DFT results

Within r2SCAN meta-GGA, ZrGa3O6 (space group P21/c) is found to have a computed Eg^dir of 2.62 eV. Within r2SCAN+rVV10, ZrYLiON2 (space group P3m1) is found to have a bulk elastic modulus of 124 GPa. Tl4O4C (space group P21/m) was studied in r2SCAN meta-GGA, where its heat of formation equals -1.01 eV atom⁻¹. Within r2SCAN+rVV10, ZrRhTe4 (space group P-3m1) is found to have a heat of formation of -0.75 eV atom⁻¹. Nb3Ti2Se6 (space group P63/mcm) was studied in vdW-DF3-opt2, where its total magnetic moment per atom equals 0.00 μB/atom. Within r2SCAN meta-GGA, V6InSb (space group Pm-3) is found to have a shear modulus G of 73 GPa and a Young modulus of 180 GPa. Within r2SCAN+rVV10, GaNi3As3 (space group Pmn21) is found to have a density of 7.71 g/cc, an energy relative to competing phases of 42 meV atom⁻¹, a crystal binding energy relative to isolated atoms of 4.16 eV atom⁻¹ and a density of states at the Fermi energy of 0.34 per eV per atom. Ir2BaS4 (space group P21/m) (spin-paired calculation) was studied in r2SCAN meta-GGA, where its density equals 7.13 g/cc, its crystal binding energy relative to isolated atoms equals 5.01 eV atom⁻¹ and its density of states at the Fermi energy equals 0.053 per eV per atom.